When CuAu-ordered CuAlSe2 (+0.8% strain applied along the [110] axis) is calculated with vdW-DF-cx, the calculated band gap is 1.1 eV. When unstrained CuAlSe2 (I-42d) is measured, the band gap is 2.7 eV.
We ran WC on SrCuAgGeS3Se (space group P1) and found that its calculated band gap is 0.6 eV.